Q: What does HSE06 on r2SCAN geometries give for an O atom (bonded to 1 In and 3 Zn; 3.05 Å from the defect) at an O vacancy (charge +2; the missing O was bonded to 1 In and 2 Ga; nearest metals Ga at 2.4 Å, Zn at 2.7 Å, Ga at 2.7 Å, In at 2.8 Å and Zn at 2.8 Å) in a-InGaZnO4 (cooling rate 3 K/ps) (remark: such values missed their lab check; a learned potential made the glass; the sign means little, as η is near 1)?
A: The ¹⁷O C_Q is -3.59 MHz.

Task: estimate the transition-state theory on r2SCAN+rVV10 result for the reaction O-H* + HfCl4 → O-HfCl3* + HCl at a full inhibitor layer of butyltrihydroxysilane (bound by Si(nBu)(OH)3 + H* → SiC4H11O2* + H2O; 2.8 per nm²) on amorphous SiO2 film surface with an areal OH density of 4.1/nm² (1.45 nm² supercell, gas pressure 10 Pa) (remark: not checked against measurements; one patch of a glass that a learned potential made; the slab has a lower form; with estimated vibrations).
Answer: log10 of the forward prefactor in s⁻¹ at 250 °C, with the adsorbed state as the initial state 12.6 and log10 of the rate constant from the adsorbed state in s⁻¹ at 250 °C 0.3

Q: What does optB88-vdW//r2SCAN+rVV10 give for tricarbonyl(trimethylenemethane)ruthenium adsorbed on a full inhibitor layer of acetylacetone (enol) (bound by Hacac + OH* → C5H7O2* + H2O; 3.3 per nm²), less one molecule per cell, on amorphous HfO2 film surface with an areal OH density of 6.7/nm² (1.19 nm² supercell) (remark: not checked against measurements; one patch of a glass that a learned potential made)?
A: The energy change on adsorption of the intact molecule (negative if bound) is -0.66 eV.

Q: What does r2SCAN+rVV10//rev-vdW-DF2 give for the reaction Ru(cod)* + O* → Ru* + cyclo[CH(O)CH2CH2CHCHCH2CH2CH]* on Ru(0001) (cod: 1,5-cyclooctadiene) (remark: the same calculation in rev-vdW-DF2 missed its lab check; the saddle is only one stage's, and another may be higher; the barrier may be too low, as DFT didn't follow the whole path; DFT didn't follow the whole path)?
A: The activation energy relative to the separately adsorbed reactants is 2.71 eV.

Q: What does HSE06 give for a vacancy of O next to interstitial H in bixbyite In2O3 (Ia-3) (net spin 0 μB at charge +3 and 1 μB at charge +2) (remark: one charge is never the lowest (negative U); the pair isn't bound at some charges; the host also self-traps holes; such barriers missed their lab check, and real ones can be far lower)?
A: The classical hole capture barrier at charge +2 from the configuration coordinate diagram is 0.84 eV.